Simulation summary

r2SCAN+rVV10 with HSE06 band edges predicts that tetragonal PrSF (001) covered by hexagonal MoN (10-10) (remark: this method failed a lab check: a barrier's change between two metals on one substrate; 4f levels left out) has an electron barrier of 0.204 eV and a hole barrier of 1.87 eV.
r2SCAN+rVV10 predicts that the cubic Na2Se (111)/orthorhombic SrCaSi (001) interface has a work of separation of 0.728 J/m², a shortest distance across of 3.05 Å and an interface dipole of -0.955 eV.
r2SCAN+rVV10 predicts that CoLuC2 [#38] has a work of adhesion to MgO(001) by r2SCAN+rVV10 of 0.94 J/m² and a wetting ratio with MgO(001) by r2SCAN+rVV10 of 0.19.
r2SCAN gives TaSc3N4 [#65] a smallest cell that fits AlN(0001) within 2% of 17 Å² and a strain at the best simple match to AlN(0001) of 1.3 %.
r2SCAN+rVV10 predicts that the hexagonal WC (10-10)/tetragonal BaWO4 (001) interface (remark: this method failed a lab check: work of separation) has a work of separation of 0.465 J/m².
r2SCAN+rVV10 with HSE06 band edges predicts that ZrSe3/In2Se3-tet bilayer has an electron barrier from the lower sheet into the upper of -0.565 eV.
r2SCAN predicts that the (10-11) surface plane of ZnHf2N [#194] has a surface energy of 1.76 J/m².
r2SCAN+rVV10 with HSE06 band edges gives cubic BaZrO3 (100) with an orthorhombic InI (010) overlayer a valence offset (film less substrate) of 2.49 eV and a conduction offset (film less substrate) of -0.772 eV.
r2SCAN+rVV10 gives the tetragonal CuGaS2 (110)/spinel MgSc2S4 (110) interface a work of separation of 0.676 J/m², a shortest distance across of 2.24 Å and an interface dipole of 0.391 eV.
r2SCAN+rVV10 gives the tetragonal Nb3Si2 (100)/monoclinic MgWO4 (010) interface a shortest distance across of 2.08 Å and an interface dipole of -0.210 eV.
r2SCAN+rVV10 predicts that R-3m B13C2(01-12) on Pmmn Ag3Sn(001) has a work of separation of 2.05 J/m², a shortest distance across of 2.15 Å and a contact potential of 0.340 eV.
r2SCAN predicts that Zr5GaSn3 [P63/mcm] has a density of 7.59 g/cm³, an energy above competing phases of -62 meV/atom, a cohesive energy of 5.29 eV/atom and a states at Fermi level of 0.62 per eV per atom.